Simulation summary

A Ga atom (with a share of the trapped electrons; neighbours O at 1.88, 1.89 and 1.92 Å; nearest metal In at 2.74 Å; 1.74 Å from the defect) at an O vacancy (charge 0; the missing O was bonded to 1 In, 1 Ga and 2 Zn; nearest metals In at 1.7 Å, Ga at 1.7 Å, Zn at 2.4 Å, Zn at 2.8 Å and In at 3.6 Å) in InGaZnO4 in the amorphous state was studied in DFT-r2SCAN (remark: such values missed their lab check; a learned potential made the glass), where its ⁷¹Ga quadrupole coupling constant (C_Q) equals -20.2 MHz and its electric-field-gradient (EFG) asymmetry η equals 0.89.
The point defect H_i in 2H-moly disulfide (P63/mmc) (2H phase, experimental lattice constants, charge state +1, C_3v symmetry) was studied in DFT-PBEsol, where its d(H–S) at the defect equals 1.390 Å.
One Ne atom in normal-density SiO2 continuous random network generated by bond switching (static structure, most stable location in one simulation box, center-to-nearest-atom distance in undisturbed glass: 3.04 Å, shortest contact: Ne···O 3.05 Å) was studied in r2SCAN+rVV10 (remark: the glass is a bond-switching model), where its largest harmonic wavenumber of the guest species with the host immobilized equals 70 1/cm and its 2nd largest harmonic wavenumber of the guest species with the host immobilized equals 40 1/cm.
Within RPBE//r2SCAN+rVV10, the etch step (*N)2(*NH)Si(NH2) + HF(g) + HF(g) → (*N)(*NH)SiF(NH2) + *NH + HF(g) (HF breaking the Si-N back bond (to *N), with a second HF as the proton's relay) on amorphous Si3N4 substrate covered with NH2 at 4.3 per nm² and NH at 4.3 per nm² (reacting Si initially has N nearest neighbors at 1.71, 1.71, 1.81 and 1.85 Å and loses its bond to the one at 1.81 Å, 1.16 nm² cell) (remark: not checked against measurements; its edge-sharing tetrahedra may be unusually reactive; one patch of a glass that a learned potential made; one site of one small amorphous model; the surface is metastable, as it has a lower form) is found to have an E_rxn (non-interacting products minus non-interacting reactants) of -0.56 eV and a reaction energy before product desorption (relative to isolated reactants) of -0.87 eV.
a single Ru adatom on Ru(10-10) was studied in transition-state theory on r2SCAN+rVV10 with PBEsol's prefactor (remark: this method missed its lab check on barriers; functionals disagree on its spin; the slab's magnetism may be an artefact), where its surface-diffusion hop rate per path, lowest-barrier direction, 25 °C equals 290000 s⁻¹, its surface-diffusion hop rate per path, lowest-barrier direction, 100 °C equals 9e+06 s⁻¹, its surface-diffusion hop rate per path, lowest-barrier direction, 250 °C equals 4.6e+08 s⁻¹ and its surface-diffusion hop rate per path, lowest-barrier direction, 400 °C equals 4e+09 s⁻¹.
The etch step *IrCl3 + *Cl → IrCl4(g) (the Ir is an adatom, and takes Cl from the terrace) on (111) surface of iridium carrying 3.9 Cl per nm² on the terrace (A = 1.02 nm² per surface cell) was studied in transition-state theory on r2SCAN+rVV10 (remark: not checked against measurements; the products lie above the transition state), where its base-10 logarithm of the rate constant over the barrier, in s⁻¹, at 25 °C equals 5.2, its base-10 logarithm of the rate constant over the barrier, in s⁻¹, at 250 °C equals 8.3 and its base-10 logarithm of the rate constant over the barrier, in s⁻¹, at 600 °C equals 10.0.
Within rev-vdW-DF2//r2SCAN+rVV10, the reaction Hf* + 4 F* + 4 NH3(g) → Hf vacancy + Hf(NH2)4(g) + 4 HF(g) at a top Hf atom (originally bonded to already come out onto the surface, 6.3 Å from its site, and has 6 F) on F-covered monoclinic HfO2(-111), 18.3 F atoms/nm² (1.31 nm² supercell with the surface rebuilt) (remark: r2SCAN+rVV10 missed its lab check on which materials etch; the surface has many rebuilt forms, and lower ones may exist; the surface is metastable, as it has a lower form) is found to have a total reaction energy per atom removed of 7.11 eV.
Within DFT-r2SCAN, an O atom (bonded to 3 Ga; 2.89 Å from the defect) at an O vacancy (charge 0; the missing O was bonded to 1 In, 1 Ga and 2 Zn; nearest metals Ga at 1.5 Å, Zn at 1.5 Å, Zn at 2.3 Å, In at 2.7 Å and Ga at 3.4 Å) in amorphous 1:3:2 indium-gallium-zinc oxide (remark: not checked against measurements; a learned potential made the glass; with the core hole its sign may differ) is found to have an O 1s binding energy shift in the initial-state approximation, relative to the O mean in the pristine film of 0.68 eV and a defect-induced initial-state shift in the O 1s binding energy of the same atom of -0.35 eV.
The etch step (*Si)3Si(CH3) + HCl(g) → (*Si)2SiCl(CH3) + *SiH (HCl breaking the Si-Si back bond) on Si(111) surface with each topmost Si atom capped by a single CH3 (1.15 nm² slab model) was studied in RPBE//r2SCAN+rVV10 (remark: not checked against measurements), where its reactant adsorption energy (negative if bound) equals 0.03 eV and its reaction energy ΔEr (product relative to isolated reactants) equals 1.94 eV.
the reaction cyclo[CCHCHCHCHCH]* → CHCHCHCHCCH* on Mo(111) was studied in r2SCAN+rVV10//rev-vdW-DF2 (remark: the same calculation in rev-vdW-DF2 missed its lab check), where its intrinsic activation energy of the surface step, from the adsorbed reactant equals 0.58 eV.
An In atom (with a share of the trapped electrons; neighbours O at 2.12, 2.14, 2.30 and 2.37 Å; nearest metal In at 2.87 Å; 1.69 Å from the defect) at an O vacancy holding one H (charge -1; as H on metal; the missing O was bonded to 2 In and 2 Zn; nearest metals In at 1.3 Å, In at 1.7 Å, In at 2.8 Å, Zn at 3.8 Å and Ga at 3.8 Å) in amorphous 3:1:2 indium-gallium-zinc oxide was studied in r2SCAN ΔSCF (remark: not checked against measurements; a learned potential made the glass; metals trap two of the electrons, and in HSE06 such forms are almost never as stable as charge +1; without the cell's charged background, about 0.2 eV higher per unit of positive charge), where its XPS chemical shift ΔEb of the In 3d level relative to its mean in the defect-free film equals -0.34 eV.
Within DFT-r2SCAN, the point defect Sn_Mg in periclase (magnesium monoxide) (ground-state structure at each charge state q) (remark: not checked against measurements) is found to have a relaxation volume ΔV_rel of the 0 charge state of 17.4 Å³, a rate of change of formation energy with (001) in-plane biaxial tensile strain at charge 0 of -251 meV/% and a dE_f/dε (uniaxial stress ∥ [110], tensile ε > 0, q = 0) of -119 meV/%.
Within r2SCAN-D4/SMD//B3LYP-D4 with no outer waters, the aqueous conversion of [Ru(C6H5O7)(OH)(H2O)2]⁻ (octahedral, doublet, ligand bound by 1 alcohol O and 2 carboxyl O, protonated at carboxyl O) to [Ru(C6H5O7)(OH)(H2O)2]⁻ (octahedral, doublet, ligand bound by 1 alcohol OH and 2 carboxyl O, protonated at coordinated alcohol O) (ligand, in any protonation state: citrate) (remark: not checked against measurements) is found to have a change in standard Gibbs free energy at 25 °C of 13.9 kJ/mol.
Within DFT-HSE06, interstitial Si in zinc-blende ZnSe (F-43m) (remark: a lower state may be missing; a charge may not be stable; the host's gap may be too narrow; this method missed its lab check) is found to have a (+1/+2) level relative to the valence band maximum of 1.54 eV, a (+1/+2) level's depth below the conduction band minimum of 0.89 eV, a (0/+1) level relative to the valence band maximum of 1.56 eV and a (0/+1) level's depth below the conduction band minimum of 0.86 eV.
Ga-substituted wurtzite Al0.75Sc0.25N (8.33% cation-site substitution) ((0001)-oriented film at -1% epitaxial strain, biaxial, one Al32Sc12Ga4N48 special quasirandom structure, uniform switching through the hexagonal layered (h-BN-type) phase) was studied in DFT (LDA) (remark: the same calculation in r2SCAN+rVV10 missed its lab check; real films switch at far lower fields), where its Ec,int from the path's maximum slope, forward direction equals 30.1 MV/cm and its theoretical intrinsic coercivity from the steepest slope of the polarization-reversal path, backward equals 29.7 MV/cm.
Within DFT-r2SCAN, P42/nmc tetragonal Hf0.5Zr0.5O2 containing 6.25% silicon on the metal sites (coherent with the (111) plane of the polar phase at +2% biaxial strain, in its own most stable orientation, one SQS supercell (Hf15Zr15Si2O64)) (remark: not checked against measurements; the tetragonal cell is distorted, and is tetragonal only on average) is found to have a shortest lattice parameter of the pseudocubic cell of 5.059 Å, an intermediate pseudocubic lattice parameter of 5.149 Å and a maximum pseudocubic lattice parameter of 5.236 Å.
Within B2GP-PLYP-D3(BJ)//ωB97X-D3(BJ), the gas-phase dissociative ionization e⁻ + ZnMe(iBu) → Zn(iBu)⁺ + CH3 + 2 e⁻ (remark: not checked against measurements) is found to have a thermodynamic threshold (T = 0 K) of 9.71 eV.
polar orthorhombic (Pca21) ZrO2 with Mg on 3.12% of the cation sites and compensating vacancies on 1.56% of the O sites ((111) film at +2% biaxial strain, one quasi-random Zr31MgO63 cell, uniform polarization reversal with the polar and spacer layers swapping roles) was studied in DFT-r2SCAN (remark: not checked against measurements), where its ΔEsw (switching barrier) equals 26.9 meV per formula unit, its E_reversed − E_initial (dopants fixed in place) equals 12.8 meV per formula unit and its switched charge density along c divided by two (Ps) equals 41.1 μC cm⁻².
the process e⁻ + Rh(PF3)2 → Rh(PF3)⁻ + PF3 (DEA, gas phase) was studied in r2SCAN-D4//ωB97X-D3(BJ) (remark: not checked against measurements), where its thermodynamic threshold (T = 0 K) equals 0.33 eV.
Within r2SCAN+rVV10, the ligand transfer F* + TiCl4 → Cl* + TiFCl3, which hands Cl to a top Al atom (originally bonded to 2 O and 2 F) on fluorinated alpha-Al2O3(0001), 10.2 F/nm² (A = 1.37 nm² per surface cell) (remark: the starting site has a lower form) is found to have a zero-point vibrational energy correction to the barrier from the adsorbed state of -0.01 eV, a ZPE correction to the transition-state energy (vs. separated reactants) of 0.01 eV, a zero-point energy correction to the pre-reaction adsorption energy of 0.02 eV and a ΔE_ZPE for the reaction, from isolated reactants to isolated products of -0.01 eV.
Within HSE06 on r2SCAN+rVV10 geometries, polar orthorhombic ZrO2 with Ge substituting for 3.12% of the cations (σ = 0, Zr31GeO64 SQS (one configuration), homogeneous P reversal through Pbcm, O anions traversing the metal planes) (remark: not checked against measurements) is found to have a ΔEsw (switching barrier) of 171.6 meV per formula unit.
Within DFT-r2SCAN, an O atom (bonded to 3 In and 1 Zn; 2.73 Å from the defect) at interstitial H (charge -1; as H on metal; nearest metals In at 1.9 Å, In at 2.0 Å, Zn at 3.1 Å, Zn at 3.2 Å and In at 3.3 Å) in amorphous 2:1:2 indium-gallium-zinc oxide (remark: such values missed their lab check; a learned potential made the glass; the structure isn't a minimum in HSE06; usually not the lowest form at this charge) is found to have an oxygen-17 quadrupolar coupling C_Q of 3.40 MHz and an electric-field-gradient (EFG) asymmetry η of 0.30.
Within ωB97X-D3(BJ), gaseous GaH2(AsH3)⁺ (singlet, cation of: (arsine)dihydridogallium) is found to have a vibrational zero-point energy of 1.057 eV and a maximum harmonic vibrational wavenumber of 2396 1/cm.
Within vdW-DF2, hexafluorobutadiene adsorbed on bare NiSi(010), in the setting Pnma, whose b is the shortest axis (coverage 0.89 per nm², intact) (remark: the thin slab distorts; the surface is metastable, as it has a lower form; at best metastable, as a reacted form is lower in r2SCAN+rVV10) is found to have a min. d(C–Si), adsorbate C to surface Si of 2.00 Å.